First-principles data

MS2 predicts that InAlGa2P2Sb2 (P1) (remark: doubtful) has a mean electron effective mass of 0.18 m_e.

WC predicts that Ca3PClIBr (Pmmm) has a mean electron effective mass of 0.36 m_e.

DFT (PBEsol) gives MgZn2F6 (P-31m) a mean electron effective mass of 0.48 m_e.

DFT (PBEsol) gives RbAlS2 (Ama2) a mean electron effective mass of 0.37 m_e.

PBEsol+D3(BJ) gives Br2ICl (C2/m) a mean electron effective mass of 1.29 m_e.

GAM predicts that Zr2N2O (I4/mmm) (remark: doubtful) has a mean electron effective mass of 0.37 m_e.

DFT (PBEsol) predicts that Y2TaNbN4O2 (C2) has a mean electron effective mass of 0.40 m_e.

DFT (PBEsol) predicts that CsRbTe3 (Cmc21) has a mean electron effective mass of 0.57 m_e.

BEEF-vdW predicts that HfTiSiGeO8 (Imm2) has a mean electron effective mass of 0.89 m_e.

DFT (r2SCAN) gives Ca2AsH (P4/nmm) a mean electron effective mass of 0.58 m_e.

vdW-DF-cx gives ScInW2O8 (P-3m1) a mean electron effective mass of 1.21 m_e.

AM05 gives Al4NPAs2 (I-42m) a mean electron effective mass of 0.19 m_e.

r2SCAN+D3(BJ) predicts that W4S4Te3Se (Cm) (remark: doubtful: the gap is so narrow that the bands may be inverted) has a mean electron effective mass of 0.40 m_e.

DFT (PBEsol) gives AlGa3Se6 (Cm) (remark: doubtful) a mean electron effective mass of 0.20 m_e.

rev-vdW-DF2 gives InGa5Se5S (Cm) a mean electron effective mass of 0.10 m_e.

DFT (r2SCAN) gives Ga4Al2PAs5 (R3) a mean electron effective mass of 0.11 m_e.

hybrid DFT (HSE06) predicts that Cs2RbI3Br6 (C2/m) has a mean electron effective mass of 0.79 m_e.

DFT (r2SCAN) predicts that Li2TlAsS4 (I-42m) has a mean electron effective mass of 1.03 m_e.

optB88-vdW gives a sheet of InGaSTe (R3m) (1L) a mean electron effective mass of 0.18 m_e.

r2SCAN+D3(BJ) predicts that a sheet of SnTeS4 (Pmn21) (3 layers) (remark: doubtful) has a mean electron effective mass of 0.44 m_e.

DFT (PBEsol) gives Cs2Na2LiBr5 (C2/m) a mean electron effective mass of 0.35 m_e.

r2SCAN+D3(BJ) gives Sn2ZnO3 (Pmmn) a mean electron effective mass of 0.40 m_e.

PBEsol+D3(BJ) gives Se3S5 (P1) (remark: doubtful) a mean electron effective mass of 0.18 m_e.

DFT (PBEsol) predicts that Na4H4ClF7 (Cm) has a mean electron effective mass of 0.55 m_e.